{"formula": "Cu3Au-type MnNi₃", "xc": "DFT (PBEsol)", "ΔHf [eV/atom]": -0.09}
{"formula": "ZrPtSe₄", "sg": "P-3m1", "xc": "DFT (r2SCAN)", "remark": "doubtful: it includes the strain energy of another functional's geometry", "ΔHf [eV/atom]": -0.99}
{"formula": "ordered Ga₀.₅In₀.₅As₀.₅Sb₀.₅", "sg": "P3m1", "xc": "PET-MAD-S 1.6 (machine-learned potential)", "ΔHf [eV/atom]": -0.30}
{"formula": "ZrNbSiGe", "sg": "Pmm2", "xc": "DFT (PBE)", "ΔHf [eV/atom]": -0.42}
{"formula": "ordered Ta₀.₅Nb₀.₅N", "sg": "I4₁/amd", "xc": "DFT-LDA", "remark": "doubtful: it includes the strain energy of another functional's geometry", "ΔHf [eV/atom]": -1.36}
{"formula": "La2Au2GeSn", "sg": "P3m1", "xc": "PET-MAD-S 1.6 (machine-learned potential)", "ΔHf [eV/atom]": -0.93}
{"formula": "ordered Hf₀.₅Ti₀.₅Se₂", "sg": "Cmmm", "xc": "MS2", "remark": "doubtful: it includes the strain energy of another functional's geometry", "ΔHf [eV/atom]": -1.11}
{"formula": "BiTaO₄", "sg": "Cmc2₁", "xc": "DFT (PBE)", "ΔHf [eV/atom]": -2.24}
{"formula": "Tl₃Cu₅O₄", "sg": "Cm", "xc": "DFT (PBEsol)", "ΔHf [eV/atom]": -0.41}
{"formula": "CSn2SiO8", "sg": "P3m1", "xc": "DFT (PBEsol)", "ΔHf [eV/atom]": -1.45}
{"formula": "TaCoAl₂", "sg": "I-4m2", "xc": "DFT (PBEsol)", "ΔHf [eV/atom]": -0.18}
{"formula": "ordered Sn₀.₅Si₀.₅C", "sg": "P3m1", "case": "P3m1 order with 38% unlike pairs", "xc": "MS2", "remark": "doubtful: it includes the strain energy of another functional's geometry", "ΔHf [eV/atom]": 0.42}
{"formula": "ordered ReSe₁.₅Te₀.₅", "sg": "P3m1", "xc": "PBE+D3(BJ)", "ΔHf [eV/atom]": -0.02}
{"formula": "ordered PbSi₁.₅Ge₂.₅", "sg": "I-4m2", "xc": "rev-vdW-DF2", "ΔHf [eV/atom]": 0.20}
{"formula": "BiNbS2Se2", "sg": "P3m1", "xc": "PBE+D3(BJ)", "ΔHf [eV/atom]": -0.44}
{"formula": "ordered W₀.₂₅Mo₀.₇₅Te₂", "sg": "P-6m2", "xc": "PET-MAD-S 1.6 (machine-learned potential)", "remark": "doubtful: it includes the strain energy of another functional's geometry", "ΔHf [eV/atom]": -0.24}
{"formula": "calcite-type InBO3", "sg": "R-3c", "xc": "DFT (PBE)", "ΔHf [eV/atom]": -2.04}
{"formula": "Pb2TeS", "sg": "P4/mmm", "xc": "DFT (PBE)", "ΔHf [eV/atom]": -0.39}
{"formula": "LiMnSnO4", "sg": "Imma", "xc": "PBE+U", "ΔHf [eV/atom]": -2.14}
{"formula": "Nb₆PbGe", "sg": "P-6m2", "xc": "DFT (PBEsol)", "ΔHf [eV/atom]": 0.00}
{"formula": "ordered ZnS₀.₂₅Se₀.₇₅", "sg": "P4/mmm", "xc": "DFT (PBEsol)", "ΔHf [eV/atom]": -0.44}
{"formula": "Li₅TaSe₅", "sg": "C2/m", "xc": "DFT (PBEsol)", "remark": "doubtful: it includes the strain energy of another functional's geometry", "ΔHf [eV/atom]": -0.98}
{"formula": "Ba2ZrTiO6", "sg": "Fm-3m", "xc": "DFT (PBEsol)", "ΔHf [eV/atom]": -3.31}
{"formula": "GaAl₅P₆", "sg": "Pm", "xc": "PBE+D3(BJ)", "remark": "doubtful: it includes the strain energy of another functional's geometry", "ΔHf [eV/atom]": -0.55}